Q: What does DFT (PBEsol) give for Mn3Fe5 in R32, rhombohedral?
A: The electronic density of states near the Fermi level (within about 0.2 eV) is 1.551 states/eV per atom, the spin polarisation of the electronic states near the Fermi level is 0.23 % and the maximum site-projected spin moment is 1.512 Bohr magnetons.

Task: estimate the WC result for Zr2CSb in R-3m, rhombohedral.
Answer: electronic density of states near the Fermi level (within about 0.2 eV) 0.585 states/eV per atom and average band velocity magnitude at EF 4.868 10⁵ m/s

Q: What does r2SCAN meta-GGA give for CaFeF6 in R-3, rhombohedral (remark: doubtful: the average over energy may be far from the value at the Fermi level itself, and can even change the other way)?
A: The electronic density of states near the Fermi level (within about 0.2 eV) is 0.660 states/eV per atom.

Q: What does rVV10 give for MoVS2Se2 in P3m1, trigonal (at 4 GPa)?
A: The electronic density of states near the Fermi level (within about 0.2 eV) is 0.305 states/eV per atom, the spin polarisation of the electronic states near the Fermi level is -52.52 % and the maximum site-projected spin moment is 0.709 Bohr magnetons.

Task: estimate the HSE06 hybrid DFT result for BaAgSn in Imm2, orthorhombic.
Answer: electronic density of states near the Fermi level (within about 0.2 eV) 0.208 states/eV per atom

Q: What does r²SCAN+SOC give for W3V2C5 in P-6m2, hexagonal?
A: The electronic density of states near the Fermi level (within about 0.2 eV) is 0.492 states/eV per atom.

Task: estimate the WC result for TiIn6 in Fm-3m, cubic.
Answer: electronic density of states near the Fermi level (within about 0.2 eV) 0.624 states/eV per atom

Task: estimate the r2SCAN meta-GGA result for LiSmS2 in R-3m, rhombohedral.
Answer: electronic density of states near the Fermi level (within about 0.2 eV) 0.587 states/eV per atom, average band velocity magnitude at EF 0.752 10⁵ m/s, spin polarisation of the electronic states near the Fermi level 99.99 % and maximum site-projected spin moment 5.139 Bohr magnetons